Calculated properties

Ba2CdP2 (Cmc21); r2SCAN+rVV10; elastic shear modulus: 25.3 GPa; E-modulus: 63.5 GPa; Poisson's ratio (μ): 0.26; density: 4.93 g cm⁻³; bulk modulus: 43.1 GPa; universal anisotropy index A^U: 0.41